[HISS] CuRuMo2(110) (P4mm), slab thickness = 4.5 Å: calculated band gap Eg = 0.00 eV
[GAM] SnW2TaS8, Se_{S} (next to 3 W) in a sheet, 1 out of 32: substitution energy E_sub = 0.32 eV